r2SCAN gives amorphous SiO2/HfO2 with an oxide layer of 50% Ba and 50% Mg (remark: a learned potential made the glass) an added thickness of 2.30 Å and an energy per cation relative to the crystalline oxide of -0.790 eV.
r2SCAN gives SiO₂/HfO₂ (amorphous, oxide dipole layer with Po/Lu = 75/25) (remark: a learned potential made the glass) an added thickness of 2.98 Å and an energy per cation relative to the crystalline oxide of -0.031 eV.
r2SCAN gives SiO₂/HfO₂ (amorphous, oxide dipole layer with Al/W = 50/50) (remark: a learned potential made the glass) an added thickness of 3.17 Å and an energy per cation relative to the crystalline oxide of 0.238 eV.
r2SCAN predicts that amorphous SiO2/HfO2 with an oxide layer of 50% Ba and 50% Na (remark: a learned potential made the glass) has an added thickness of 2.29 Å and an energy per cation relative to the crystalline oxide of -1.40 eV.
r2SCAN gives SiO₂/HfO₂ (amorphous, oxide dipole layer with Ba/Rb = 75/25) (remark: a learned potential made the glass) an added thickness of 3.08 Å and an energy per cation relative to the crystalline oxide of -1.54 eV.
r2SCAN predicts that SiO₂/HfO₂ (amorphous, oxide dipole layer with B/Ho = 50/50) (remark: a learned potential made the glass) has an added thickness of 2.28 Å and an energy per cation relative to the crystalline oxide of -0.026 eV.
r2SCAN gives SiO₂/HfO₂ (amorphous, oxide dipole layer with Be/Al = 75/25) (remark: a learned potential made the glass) an added thickness of 1.37 Å and an energy per cation relative to the crystalline oxide of 0.480 eV.
r2SCAN predicts that amorphous SiO2/HfO2 with an oxide layer of 75% Na and 25% Dy (remark: a learned potential made the glass) has an added thickness of 1.80 Å and an energy per cation relative to the crystalline oxide of -0.958 eV.